Computed values

Crystal; Space group; Case; Functional; Remark; Result
beta-trisilicon tetranitride; -; nearest-neighbor Mg_{Si}–V_{N} pair, charge-state-specific ground-state geometry; DD-r²SCAN; "the supercell may bias an open shell's anisotropy; not checked against measurements"; "lowest principal value of the elastic dipole (positive if it expands the crystal) (charge -2, Fermi level at the valence band top) 5.1 eV; middle principal value of the elastic dipole (positive if it expands the crystal) (charge -2, Fermi level at the valence band top) 14.0 eV; highest principal value of the elastic dipole (positive if it expands the crystal) (charge -2, Fermi level at the valence band top) 17.5 eV"
AlN (aluminium nitride); -; nearest-neighbor Hf_{Al}–O_{N} pair, charge-state-specific ground-state geometry; r²SCAN; not checked against measurements; "lowest principal value of the elastic dipole (positive if it expands the crystal) (charge 0) 8.4 eV; middle principal value of the elastic dipole (positive if it expands the crystal) (charge 0) 15.4 eV; highest principal value of the elastic dipole (positive if it expands the crystal) (charge 0) 23.4 eV"
4H-SiC; P63mc; O on C's site next to a vacancy of Si, in its lowest form at each charge; DD-r²SCAN; not checked against measurements; "lowest principal value of the elastic dipole (positive if it expands the crystal) (charge +1, Fermi level at the valence band top) -5.0 eV; middle principal value of the elastic dipole (positive if it expands the crystal) (charge +1, Fermi level at the valence band top) -1.6 eV; highest principal value of the elastic dipole (positive if it expands the crystal) (charge +1, Fermi level at the valence band top) 8.7 eV"
o-hafnium(IV) oxide; Pca2₁, orthorhombic; nearest-neighbor F_{O}–V_{O} pair, charge-state-specific ground-state geometry; DD-r²SCAN; "the supercell may bias an open shell's anisotropy; not checked against measurements"; "lowest principal value of the elastic dipole (positive if it expands the crystal) (charge 0) -5.4 eV; middle principal value of the elastic dipole (positive if it expands the crystal) (charge 0) -1.1 eV; highest principal value of the elastic dipole (positive if it expands the crystal) (charge 0) 3.2 eV"
monoclinic InGaZnO₄ (indium gallium zinc oxide); P2/m, monoclinic; nearest-neighbor N_{O}–Si_{Ga} pair, ordered cation distribution, stable (not metastable) configuration for each charge state; DD-r²SCAN; not checked against measurements; "lowest principal value of the elastic dipole (positive if it expands the crystal) (charge 0) -7.0 eV; middle principal value of the elastic dipole (positive if it expands the crystal) (charge 0) -4.0 eV; highest principal value of the elastic dipole (positive if it expands the crystal) (charge 0) -0.2 eV"
alpha-aluminum(III) oxide; R3̄c, rhombohedral; Ni_{Al}, charge-state-specific ground-state geometry; DD-r²SCAN; "the supercell may bias an open shell's anisotropy; not checked against measurements"; "lowest principal value of the elastic dipole (positive if it expands the crystal) (charge -1, Fermi level at the valence band top) 2.3 eV; middle principal value of the elastic dipole (positive if it expands the crystal) (charge -1, Fermi level at the valence band top) 11.5 eV; highest principal value of the elastic dipole (positive if it expands the crystal) (charge -1, Fermi level at the valence band top) 11.5 eV"
monoclinic gallium sesquioxide; -; nearest-neighbor F_{O}–Mg_{Ga} pair, charge-state-specific ground-state geometry; DD-r²SCAN; not checked against measurements; "lowest principal value of the elastic dipole (positive if it expands the crystal) (charge 0) 3.1 eV; middle principal value of the elastic dipole (positive if it expands the crystal) (charge 0) 3.8 eV; highest principal value of the elastic dipole (positive if it expands the crystal) (charge 0) 5.5 eV"
diamond (carbon); -; Au_{C}, charge-state-specific ground-state geometry; DD-r²SCAN; the spin is unsure; "lowest principal value of the elastic dipole (positive if it expands the crystal) (charge -1, Fermi level at the valence band top) 42.4 eV; middle principal value of the elastic dipole (positive if it expands the crystal) (charge -1, Fermi level at the valence band top) 42.4 eV; highest principal value of the elastic dipole (positive if it expands the crystal) (charge -1, Fermi level at the valence band top) 57.1 eV"
wurtzite GaN; P63mc; Mg on Ga's site next to O on N's site, in its lowest form at each charge; DD-r²SCAN; not checked against measurements; "lowest principal value of the elastic dipole (positive if it expands the crystal) (charge 0) 2.0 eV; middle principal value of the elastic dipole (positive if it expands the crystal) (charge 0) 3.4 eV; highest principal value of the elastic dipole (positive if it expands the crystal) (charge 0) 3.7 eV"
Si (elemental silicon); -; nearest-neighbor V_{Si}–V_{Si} pair, charge-state-specific ground-state geometry; DD-r²SCAN; the spin is unsure; "lowest principal value of the elastic dipole (positive if it expands the crystal) (charge -1, Fermi level at the valence band top) -27.7 eV; middle principal value of the elastic dipole (positive if it expands the crystal) (charge -1, Fermi level at the valence band top) -11.5 eV; highest principal value of the elastic dipole (positive if it expands the crystal) (charge -1, Fermi level at the valence band top) -7.6 eV"